DFT results

crystal & system & functional & remark & result \\
\hline
Mn-for-Al substitution at the CSL interface of RuAl(110) and WC-type TaN(0001) (Ta-terminated) & energetically preferred site, 1.51 nm² of interface per solute atom, 6:10 surface cells matched at 24.7°, mismatch strain of 1.6% and -0.5% taken up by TaN & DFT-r2SCAN & an idealized interface, with no sites tried inside the TaN & shortest Mn-Ru distance from the solute 2.56 Å; shortest Mn-Al distance from the solute 2.83 Å; Bader charge of the Mn solute 0.71 e; Hirshfeld magnetic moment of the Mn solute 3.10 μB; Voronoi volume of the Mn solute 13.5 Å³ \\
Mn at the (11-24)[1-100] symmetric tilt grain boundary in hcp Ru & most stable site, one solute atom per 0.65 nm² & DFT-r2SCAN & - & shortest Mn-Ru distance from the solute 2.73 Å; Bader charge of the Mn solute 0.74 e; Hirshfeld magnetic moment of the Mn solute 3.70 μB; Voronoi volume of the Mn solute 15.8 Å³ \\